mercury zinc selenide (HgZnSe2) (R3m)
functional: PET-OMat-S (machine-learned potential)
volume: 27.1 Å³/atom